compound & symmetry & functional & remark & result \\
\hline
HgZnS2 & Pna2_1 & MACE-MPA-0 (machine-learned potential) & - & volume 23.2 Å³ per atom \\
Pb4MgTeSe4 & I4/m & LDA & doubtful: it includes the strain energy of another functional's geometry & energy of formation -0.58 eV per atom \\